Simulation summary

* CoSi2 (Fm-3m), added Rh atom, having taken the site of one Co, which it pushed off: PBEsol (remark: not checked against measurements) relative formation energy of Rh (most stable site = 0) under extreme Co-rich conditions, at which a native defect forms at no energy cost 0.02 eV, relative formation energy of Rh (most stable site = 0) under extreme Si-rich conditions, at which a native defect forms at no energy cost 0.87 eV, formation energy above that of the most favorable Rh site, for chemical potentials at the middle of their allowed range 0.44 eV